Computed values

* Ca2MgPt2 (Immm), (011) surface plane, top layer Ca, then Pt: r2SCAN meta-GGA work function 3.02 eV
* BaPdPtSn2 (P4/nmm), (101) surface plane, top layer 2 Ba, then PdSn: r2SCAN meta-GGA work function 1.88 eV